Simulation summary

Within r²SCAN, Co on the Ru site (Co_Ru) in Al3 Ru2 (#139) (rich limits set by the pure elements or spontaneous vacancies, ignoring other compounds) (remark: not checked against measurements) is found to have a Co impurity formation energy in the Ru-rich limit, referenced to bulk Co of 0.78 eV and a Co impurity formation energy in the Al-rich limit, referenced to bulk Co of -1.14 eV.

One Cl2 molecule in non-crystalline SiO2 of normal mass density from a bond-switching simulation (at one cell's lowest site, centred 3.42 Å from the nearest atom of the undisturbed glass, closest contact Cl to O 3.04 Å) was studied in rev-vdW-DF2 on r2SCAN+rVV10 geometries (remark: not checked against measurements; the glass is a bond-switching model), where its E(host + dissolved gas) − E(host) − E(free gas) equals -0.57 eV.

An interstitial Au atom (Au_i) in C1 Mo2 (#60) was studied in PBEsol on r2SCAN geometries (remark: not checked against measurements), where its Au defect formation energy (reference: elemental bulk Au) equals 6.89 eV.

Within PBEsol on r2SCAN geometries, Pd on the Si site (Pd_Si) in Rh1 Si1 (#62) (rich limits set by the pure elements or spontaneous vacancies, ignoring other compounds) (remark: not checked against measurements) is found to have a Pd impurity formation energy in the Rh-rich limit, referenced to bulk Pd of 1.33 eV and a Pd impurity formation energy in the Si-rich limit, referenced to bulk Pd of 3.10 eV.